DFT results

According to HSE06, Cs3Rb2VF9 (P-1) has a maximum magnitude of the atomic-sphere moment μ(V) of 0.78 μB.
At the HSE06 level, C10H10BCl3CuF4N2S2 (P-1) shows a maximum magnitude of the atomic-sphere moment μ(Cu) of 0.65 μB.
According to HSE06, Cs3F5 (Fdd2) has a maximum magnitude of the atomic-sphere moment μ(F) of 0.50 μB.
At the HSE06 level, FeGeMoO6 (P42nm) shows a maximum magnitude of the atomic-sphere moment μ(Fe) of 4.03 μB and a maximum magnitude of the atomic-sphere moment μ(Mo) of 0.53 μB.
At the HSE06 level, Mn(SO4)2 (C2/m) shows a maximum magnitude of the atomic-sphere moment μ(Mn) of 2.75 μB.
According to HSE06, W3O8 (Cmmm) has a maximum magnitude of the atomic-sphere moment μ(W) of 0.45 μB.
At the HSE06 level, Rb3SrCu2Cl9 (P-3m1) shows a maximum magnitude of the atomic-sphere moment μ(Cu) of 0.71 μB.
According to HSE06, FrYbSe2 (R-3m) has a maximum magnitude of the atomic-sphere moment μ(Yb) of 0.96 μB.
At the HSE06 level, Li4CoF6 (Cmcm) shows a maximum magnitude of the atomic-sphere moment μ(Co) of 2.65 μB.
According to HSE06, Mn2IBrCl2 (R3m) has a maximum magnitude of the atomic-sphere moment μ(Mn) of 4.54 μB.
At the HSE06 level, K2VCl4F2 (C2/m) shows a maximum magnitude of the atomic-sphere moment μ(V) of 0.75 μB.
According to HSE06, CaFe2(PO4)2 (C2/c) has a maximum magnitude of the atomic-sphere moment μ(Fe) of 3.46 μB.